Computed values

ordered Rb0.5Na0.5NpBr4 (P-1) / r²SCAN+rVV10 shifted to the HSE06 gap / direct optical absorption onset E_onset at 10 μm⁻¹: 4.78 eV
IrNi3Zn (P21/c) / DFT-r2SCAN / Vzz(Ir): 2.97 ×10²¹ V/m² / ηQ(Ir): 0.77 / size of the Ir NMR quadrupolar coupling CQ: 58.6 MHz / highest zero-field quadrupole resonance frequency of the Ir nuclei: 32.1 MHz
N3Sr2V (C2/c), Mo replacing vanadium / r²SCAN with HSE06 band edges (remark: further charges may be stable) / E_CBM - E(+1/0): 0.16 eV
α-tellurium dioxide, Cu in an interstitial position / r²SCAN with HSE06 band edges / E(+3/+2) - E_VBM: 0.26 eV
AgBi2K5 (R-3m) / r²SCAN+rVV10 shifted to the HSE06 gap / α_dir(589 nm): 22 per μm
Ir2LaTaZr (I-4m2) / DFT-r2SCAN / Vzz(Ir): -23.3 ×10²¹ V/m² / ηQ(Ir): 0.46 / size of the Ir NMR quadrupolar coupling CQ: 459 MHz / highest zero-field quadrupole resonance frequency of the Ir nuclei: 238 MHz
Bi3Mn4O12(NO3) (bismuth manganese oxynitrate) (P312) / r²SCAN+U+rVV10 / square root of the c-axis mean-square displacement (MSD) of Bi at 298 K: 0.072 angstrom / rms displacement of Bi perpendicular to c at 298 K: 0.076 angstrom / square root of the c-axis mean-square displacement (MSD) of Mn at 298 K: 0.075 angstrom / rms displacement of Mn perpendicular to c at 298 K: 0.059 angstrom / square root of the c-axis mean-square displacement (MSD) of N at 298 K: 0.134 angstrom / rms displacement of N perpendicular to c at 298 K: 0.103 angstrom
BaMo3O10 (barium trimolybdate) (P21/c), Y replacing Ba, under the most favorable growth conditions for the defect / r²SCAN with HSE06 band edges (remark: further charges may be stable) / defect formation energy of the +1 charge state for EF at the valence band edge: -1.37 eV / defect formation energy of the 0 charge state for EF at the valence band edge: 1.80 eV
Al(111)/1L-antimonene contact / r²SCAN+rVV10 / VL shift on addition of the two-dimensional layer: -0.025 eV
W2Ni3Si (P63/mmc) / r²SCAN + spin-orbit coupling / magneto-crystalline anisotropy energy density K_MCA: -1.18 MJ/m³ / magnetic anisotropy energy (MAE): -0.18 meV per magnetic atom
baghdadite (Ca3O9Si2Zr), Nb replacing Zr, under the most favorable growth conditions for the defect / r²SCAN with HSE06 band edges / formation energy with the Fermi level at midgap: -0.56 eV
LaSb2Y2 (P4/mbm) / r²SCAN+rVV10 / average Bader volume per La atom: 30.6 Å3 / average Bader volume per Y atom: 18.9 Å3 / average Bader volume per Sb atom: 39.0 Å3